Computed values

HfZr (space group P-6m2) | PET-MAD-S 1.6 (machine-learned potential) (remark: without LO-TO splitting) | highest zone-center phonon frequency 135 cm⁻¹